First-principles data

MACE-MPA-0 (machine-learned potential) gives FeCoNi₂ (Cm) a volume per atom of 11.2 Å3/atom.